First-principles data

| Crystal | Symmetry | Method | Formation energy per atom [eV per atom] | experiment |
|---|---|---|---|---|
| magnesite (magnesium carbonate) | R-3c, rhombohedral | B3LYP | -2.20 | formation enthalpy = -1111.7 kJ/mol (single crystal, 298.15 K, dissociation pressure and calorimetry) |